First-principles data

crystal & case & method & remark & transition level above valence band of amorphous InGaZnO4 (-1/-2) [eV] \\
\hline
Zn substituting for Si near the a-SiO2/a-InGaZnO4 interface & layer: amorphous SiO2, distance from interface 2: 0.5 Å, bonded atoms: 4 O & r2SCAN & one site in one model; includes a wider rearrangement of the stack; not converged with the cell's size; the same calculation in HSE06 missed its lab check & 0.60 \\